We ran r2SCAN+rVV10 on rev-vdW-DF2 geometries on an ordered monolayer of the phosphonic acid C12H11O3P (R-PO(OH)2 → RPO3H* + H*, R = biphenyl-4-yl, H* on a surface anion) on rutile SnO2, clean (110) surface (grafting density 3.11 molecules/nm², 2 per simulation cell) (remark: not checked against measurements; sensitive to the slab's thickness; a proton has passed between the heads, so the equation gives their average form) and found that its reaction energy per molecule (from the uncoated surface and the gas, negative if favourable) is -4.30 eV.
When LiF (lithium fluoride) (Fm-3m, #225) (under [100] uniaxial tensile stress) is calculated with PBEsol (remark: the same calculation in r2SCAN missed its lab check; in r2SCAN an instability sets in before the peak), the ideal tensile strength (first peak of the true stress) is 6.47 GPa.
We ran transition-state theory on RPBE with r2SCAN+rVV10's prefactor on Nb adatom at a close-packed Ir(100) step (remark: the same calculation in r2SCAN+rVV10 missed its lab check on barriers) and found that its rate per path of hopping on the terrace (25 °C) is 3.2e-08 s⁻¹, its rate per path of hopping on the terrace (100 °C) is 0.00033 s⁻¹, its rate per path of hopping on the terrace (250 °C) is 12 s⁻¹ and its rate per path of hopping on the terrace (400 °C) is 4100 s⁻¹.
We ran RPBE//r2SCAN+rVV10 on the reaction Cl(g) → Cl(surface) on initially bare 4H-SiC(11-20), after adsorbing 3.7 Cl per nm² (1.07 nm² cell) (remark: r2SCAN+rVV10 missed its lab check on metals) and found that its mean reaction energy (from zero up to this coverage) is -3.11 eV.
We ran harmonic transition-state theory on optB88-vdW//rev-vdW-DF2 on the reaction Co(acac)2* → Co(CH3C(O)CHC(CH2)O)(acac)* + H* on Co/Si-terminated CoSi(100) precovered with 6.4 Cl per nm² (1.56 nm² cell, acac: acetylacetonate) (remark: the same calculation in rev-vdW-DF2 missed its lab check on clean surfaces' barriers; any barrier to entering the layer is left out; may be too fast, as any rise to the separated fragments isn't counted) and found that its log10 of the reaction probability per collision from the gas (300 °C, if the layer doesn't block it) is -7.0.
When Sc–O bond scission in Sc(OH)2(H2O)-OSc(OH)2(H2O), a molecular model of Sc2O3, via acidic hydrolysis with H3O⁺ in water (with 3 extra water molecules treated explicitly, 1 mol L⁻¹ etchant, via hydrolysis) is calculated with ωB97M-V/C-PCM//B3LYP-D4 (remark: this method missed its lab check; includes the metal's uptake of water; the metal may hold too few waters; forms with a further bridge, which can be much lower, were left out), the Gibbs energy of the reactant complex relative to the separated reactants (25 °C) is -160.4 kJ/mol, the Gibbs energy of the transition state relative to the separated reactants (Sc-O breaks, 25 °C) is -111.5 kJ/mol and the Gibbs energy of the product complex relative to the separated reactants (25 °C) is -127.0 kJ/mol.
When an In atom (bonded to 6 O; 3.99 Å from the defect) at an O vacancy (charge 0; the missing O was bonded to 1 In, 2 Ga and 1 Zn; nearest metals In at 1.6 Å, Ga at 1.7 Å, Ga at 2.3 Å, Zn at 2.8 Å and Ga at 3.4 Å) in a-InGaZnO (In:Ga:Zn = 2:3:1) is calculated with r2SCAN (remark: such values missed their lab check, which had only other elements; a learned potential made the glass; the sign means little, as η is near 1), the quadrupole coupling C_Q of ¹¹⁵In is 245 MHz and the field-gradient asymmetry η is 0.98.
When Zr migration by the vacancy mechanism in WSi2 (I4/mmm) (on W's site, paired with a vacancy of W) is calculated with RPBE on r2SCAN geometries (remark: not checked against measurements; an upper bound; activation energies built on it missed their lab check), the migration barrier (within the (001) plane) is 6.45 eV, the upper bound on the migration barrier (in all three dimensions) is 9.05 eV and the top of the highest hop in which the guest moves (above the lowest guest-vacancy pair) is 4.50 eV.
When the tin-cadmium pair (Sn_{Ga}–Cd_{Ga}) in GaN (gallium nitride) (charge +1, spin 1/2, about Cs symmetry, nucleus: Cd with 4 N at 2.13 to 2.25 Å, part of the defect, 2.25 Å from the atom with the most spin) is calculated with DD-PBE0 on HSE06 geometries (remark: the isotropic part lacks core polarization), the isotropic ¹¹¹Cd hyperfine coupling a is 374 MHz and the axial ¹¹¹Cd hyperfine coupling b (A∥ = a + 2b) is -47.4 MHz.
We ran r2SCAN on a Ga atom (bonded to 5 O; 3.78 Å from the defect) at an O vacancy holding one H (charge -1; as H on metal; the missing O was bonded to 1 In and 2 Ga; nearest metals Ga at 1.3 Å, Ga at 1.8 Å, In at 2.4 Å, Ga at 3.1 Å and Ga at 3.6 Å) in In-Ga-O in the amorphous phase (In:Ga at. ratio 1:5) (remark: not checked against measurements; a learned potential made the glass; the structure isn't a minimum in HSE06; it may ionize in a larger cell; metals trap two of the electrons, and in HSE06 such forms are almost never as stable as charge +1; without the cell's charged background, about 0.2 eV higher per unit of positive charge; with the core hole its sign may differ) and found that its initial-state Ga 1s binding-energy shift (relative to its element's mean in the defect-free film) is -0.50 eV and its initial-state Ga 1s binding-energy shift (relative to the same atom without the defect) is -0.06 eV.
When an O atom (bonded to 2 Ga and 2 Zn; to 2 Ga and 1 Zn without the defect; 2.57 Å from the defect) at an O vacancy with one H 3.6 Å away (charge -1; as H on metal; the missing O was bonded to 2 Ga and 1 Zn; the metals nearest to the vacant site are Ga at 1.5 Å, Ga at 1.6 Å, Zn at 2.1 Å, Ga at 3.2 Å and Ga at 3.2 Å) in Ga-Zn-O in the amorphous phase (Ga:Zn at. ratio 2:1) is calculated with LAK on r2SCAN geometries (remark: such values missed their lab check; a learned potential made the glass; metals trap two of the electrons; includes a lasting rearrangement of the glass), the quadrupole coupling C_Q of ¹⁷O is 4.74 MHz.
We ran RPBE//r2SCAN+rVV10 on the reaction AsH3(g) → AsH2* + H* (dissociative adsorption; AsH2 goes to the Ga atom and H to the Bi atom) at two bonded surface atoms (bare Ga and bare Bi) on unpassivated clean GaAs(110) surface (surface cell area 1.35 nm²) (remark: r2SCAN+rVV10 missed its lab check on barriers) and found that its activation barrier (from the adsorbed state) is 0.97 eV, its transition-state energy (relative to the separated reactants) is 0.96 eV and its reverse barrier is 0.46 eV.
We ran ωB97M-V on a saddle from the learned potential OrbMol-v2 on vapor-phase SiF2 insertion into a bond of ZrF4 producing Zr(SiF3)F3 (remark: not checked against measurements; DFT didn't confirm this saddle) and found that its transition-state electronic energy relative to the separated reactants (singlet path, step 2 of 2) is -68.1 kJ/mol.
We ran LAK on r2SCAN geometries on GaSb (F-43m) at a substitutional Hg doping level of 5.5×10²⁰ cm⁻³ (Ga-site dopant fraction x = 3.12%) (periodic dopant array, charge state q = 0, cell fixed to the undoped r2SCAN+rVV10 lattice, no SOC) (remark: not checked against measurements) and found that its band velocity relative to the undoped band's (corrected for the array's band folding, at the Fermi surface) is 0.99, its spectral weight kept by the unfolded band (at the Fermi surface) is 85 %, its share of the band on Hg (at the Fermi surface) is 3.6 % and its share of the band on the replaced atom before doping (at the Fermi surface) is 0.8 %.
We ran r2SCAN on β-Ga2O3 (C2/m) with Tl on 1.67% of the Ga sites (6.3×10²⁰ cm⁻³) (periodic array of neutral dopants, site beside 6 O, at the undoped r2SCAN lattice, site symmetry m, no spin-orbit coupling) (remark: not checked against measurements; another form is close in energy, and other methods may prefer it) and found that its shift on doping of the lowest level into which the valence band edge splits is -0.126 eV, its spectral weight of the lowest level into which the valence band edge splits is 13 %, its shift on doping of the second-lowest level into which the valence band edge splits is 0.011 eV and its spectral weight of the second-lowest level into which the valence band edge splits is 85 %.
We ran r2SCAN + transition-state theory with a kT/h prefactor on Si_db (back-bonded to two Si and one O) in the vicinity of the interface of HfO2/SiO2 on a Si(001) substrate (model no. 2) (0.5 Å into the Si from interface 1, the upper (001) face of Si against SiO2, total charge 0, reaction: Si• + HCl → Si-Cl + H) (remark: one path at one site in one model; not checked against measurements) and found that its log10 of the zero-point-corrected forward rate per second (at 125 °C) is 8.1, its log10 of the zero-point-corrected forward rate per second (at 400 °C) is 10.3, its log10 of the zero-point-corrected reverse rate per second (at 125 °C) is 7.5 and its log10 of the zero-point-corrected reverse rate per second (at 400 °C) is 10.0.